Calculated properties

[DD-RSH-CAM] Ge4Se3S [P-1], substitutional Gd impurity at the Ge site, an ordered alloy, on the 2i site with 1 S + 2 Se neighbours at a mean 2.53 Å: shortest Gd–S bond length, q = +1 = 2.79 angstrom, distance of the Gd atom from the lattice site, charge +1 = 0.51 angstrom